Calculated properties

- double perovskite ReCrCa₂O₆: r2SCAN+U E_form -2.65 eV atom⁻¹
- Pt₃Ni₂Eu (P6/mmm, hexagonal): r²SCAN ρ 14.17 g cm⁻³, energy relative to competing phases 19 meV/atom, energy of cohesion 5.32 eV atom⁻¹, total density of states (TDOS) at E_F 1.35 per eV per atom
- KHgAuC₃N₃ (C2/m, monoclinic): r2SCAN+rVV10 computed direct gap E_g^dir 3.04 eV
- LiCoAsO4 (Pc): PBE E_form -1.32 eV atom⁻¹
- IrFe₂Ti (F4̄3m, cubic): r²SCAN magnetic moment 1.25 μB per atom
- Sn₂AuPdLa (P4/nmm, tetragonal): r²SCAN V/N 23.7 Å³ per atom
- Hf₆U₂N₇ (Fm3̄m, cubic): r²SCAN ρ 13.92 g cm⁻³, energy relative to competing phases 127 meV/atom, energy of cohesion 7.14 eV atom⁻¹, total density of states (TDOS) at E_F 0.60 per eV per atom
- NaPd4P2 (R-3m): r2SCAN+rVV10 magnetic moment 0.00 μB per atom